DFT results

Compound  Space group  Case  Functional  AMSET hole drift mobility at T = 900 K [cm²/Vs]  Second-best-axis μp at 900 K computed with AMSET [cm²/Vs]  Fraction of hole scattering due to polar phonons in the pure crystal at 900 K [%]  Intrinsic hole–polar-phonon scattering rate at 900 K [per ps]  Hole mobility at p = 10¹⁹ cm⁻³ and 900 K (AMSET) [cm²/Vs]  σ (p = 10¹⁹ cm⁻³, 900 K, AMSET) [S/cm]
Ag2AuGe2Si3P6  I-42m  temperature: 900, bands: hse06, carriers: holes, doping: 19  AMSET without the carriers' screening of phonons (r²SCAN's bands fitted to HSE06's, with spin-orbit coupling)  45  50  79  44.4  40  67